Computed values

RbLiMn3O6 [C2]; PBEsol; mean distance from the Rb site to its 6 nearest neighbours 2.632 Å